Compound; Case; Functional; Remark; Result
amorphous SiO2 with 4.1 OH per nm²; "band of the bend of OH bonded to Si (the highest in wavenumber of 3 such; one mode per cell) at the reacting site after the step (O)2Hf(NEtMe)2* + H2O → (O)2Hf(NEtMe)(OH)* + HNEtMe (earlier: Hf(NEtMe)4 binds at O-H and loses NEtMe as HNEtMe, then the grafted group loses NEtMe as HNEtMe to another O-H), 1.5 nm² cell"; rev-vdW-DF2; "not checked against measurements; one small patch, and a learned potential made the glass; the product may have lower forms"; infrared intensity (per cell, field normal to the surface) 34 km/mol
β-Si3N4(0001) with 6.0 NH2 and 6.0 NH per nm²; "band of the twist of NH2 bonded to Hf and Si (the lower in wavenumber of 2 such; one mode per cell) at the reacting site after the step N-HfCl(NH2)2* + NH3 → N-Hf(NH2)3* + HCl (earlier: HfCl4 binds at N-H and loses Cl as HCl, then NH3 replaces the grafted group's Cl with NH2, releasing HCl (twice)), 1.5 nm² cell"; DFT-PBEsol; "not checked against measurements; the product may have lower forms"; infrared intensity (per cell, field normal to the surface) 11 km/mol
Si(100)-(2×1), with one H on each dimer atom; "band of the Si-H stretch of SiH bonded to three Si (the lower in wavenumber of 2 such; one mode per cell) at the reacting site after the step Si-H* + Hf(NEt2)4 → Si-Hf(NEt2)3* + HNEt2, 1.2 nm² cell"; DFT-PBEsol; "not checked against measurements; the product may have lower forms; rough, from few k-points"; infrared intensity (per cell, summed over both in-plane directions) 30 km/mol